compound  space group  functional  remark  maximum magnetic moment on an individual atom [μ_B]  J_s [T]  abs((N_↑ − N_↓)/(N_↑ + N_↓)) at E_F [%]  energy gain of the FM state over the most stable alternative spin configuration [meV per magnetic atom]
Fe₄Co₅  I4/mmm  DFT (r2SCAN)  -  3.08  2.38  19  71
Fe3Al2Si  P-3m1  DFT (r2SCAN)  the magnetic order is undecided  1.12  0.00  0.00  -2